HSE06 hybrid DFT run on AgCoHf4 in No. 123 finished: lowest optical phonon at the zone centre (negative if imaginary) = 58.70 cm⁻¹
HSE06 hybrid DFT run on L12 Pd3V, under biaxial strain of +1.6% in the (111) plane (remark: not the ground state) finished: lowest optical phonon at the zone centre (negative if imaginary) = 108.6 cm⁻¹
GGA-PBEsol run on Mg2HgZn3O6 in P3m1 finished: volume = 12.6 Å³ per atom
rVV10 run on NbBrCl in No. 156 (remark: doubtful: the cells may be in different spin or electronic states, so their differences needn't come from the stated change) finished: formation energy = -1.03 eV per atom